Computed values

With r2SCAN, we obtain for Sc$_2$Mn$_{17}$C$_2$ (C2/m, No. 12) a volume of 13.9 Å³ per atom.
Calculations on La$_2$HfN$_2$S$_2$ (I4/mmm, No. 139) with r2SCAN yield a cohesive energy with spin-orbit coupling of 6.35 eV/atom.
With r2SCAN, we obtain for BaAg$_5$Ga$_7$ (Imm2, No. 44) a mean Bader charge (Ba) of 1.21 e, a mean Bader charge (Ag) of -0.25 e and a mean Bader charge (Ga) of 0.01 e.
Calculations on GaTeBr (Cmc21) with r²SCAN+rVV10 yield a mean Bader charge (Ga) of 0.86 e, a mean Bader charge (Te) of -0.33 e and a mean Bader charge (Br) of -0.53 e.
Calculations on Y2RhAgGa4 (Amm2) with r2SCAN yield a mean Bader charge (Y) of 1.67 e, a mean Bader charge (Rh) of -1.25 e, a mean Bader charge (Ag) of -0.92 e and a mean Bader charge (Ga) of -0.29 e.
Calculations on the sodium barium uranium sulfide NaBa3US6 (R-3c, rhombohedral) with r²SCAN+rVV10 yield a sizes of spin moments (with spin-orbit coupling, U) of 1.08 μB.
With r2SCAN, we obtain for Sc$_8$Ge$_3$SeS$_4$ (R$\bar{3}$m, No. 166) a reflectance (450 nm) of 37 %, a reflectance (550 nm) of 42 %, a reflectance (633 nm) of 40 % and a reflectance (650 nm) of 40 %.
With r²SCAN+rVV10, we obtain for C$_4$H$_{14}$Cl$_2$N$_2$Pd (P2$_1$/c, No. 14) an electrons per atom (filled shells, N 2p) of 3.6, a band centre from the valence band top (filled shells, N 2p) of -5.62 eV, an electrons per atom (filled shells, H 1s) of 0.7, a band centre from the valence band top (filled shells, H 1s) of -5.58 eV, an electrons per atom (filled shells, Pd 4d) of 8.8 and a band centre from the valence band top (filled shells, Pd 4d) of -1.28 eV.
With r2SCAN, we obtain for BaMg2PtGa (I4mm) a calculated band gap with spin-orbit coupling of 0.00 eV.
Calculations on Cu$_3$AlSe$_4$ (I$\bar{4}$2m, No. 121) with HSE06 yield a calculated band gap of 0.00 eV.
Calculations on Sr$_5$ZnGa$_2$ (I4/mcm, No. 140) with r2SCAN yield a shear modulus of 12.0 GPa, a Young's modulus of 30.7 GPa, a Poisson ratio of 0.28, a density of 3.72 g/cm³, a hydrostatic bulk modulus of 23.7 GPa and a universal anisotropy index of 1.3.
Calculations on Sr$_2$MnHfO$_6$ (P4/mmm, No. 123) with r²SCAN+U yield a quadrupole coupling size (Mn) of 85.1 MHz, a highest NQR line (Mn) of 25.5 MHz, a field gradient Vzz (Hf) of 33.7 ×10²¹ V/m², a field gradient's asymmetry (Hf) of 0.00, a quadrupole coupling size (Hf) of 2749 MHz and a highest NQR line (Hf) of 589 MHz.